Computed values

## ScRhTe (space group F-43m)
optB88-vdW results
volume: 21 Å³ per atom